Cd$_{2}$MgSe$_{4}$Zn in Amm2, -3.6% strain along [100], no Poisson relaxation
functional: HSE06@PBE
calculated minimum direct energy gap: 1.961 eV